Simulation summary

According to r2SCAN on r2SCAN+rVV10 geometries, an O atom (in C4H10AlO4; bonded to C and Al; accepting an H bond from O) of the adsorbed product of the step O-AlMe(OiPr)* + O3 → O-Al(OiPr)(CH2-OOOH)* (earlier: AlMe2(OiPr) monomer binds at O-H and loses Me as CH4) on OH-terminated α-cristobalite SiO2(101) bearing 4.9 single Si–OH groups per square nanometer (areal coverage of 0.61 per square nanometer) (remark: the product may have lower forms) has an O Bader charge (ground state) of -1.37 e, a q_Bader(O) with the core hole (hole charge included) of -0.78 e and a core-hole-induced increase in the adsorbate's Bader electron count (overestimates CT) of 0.12.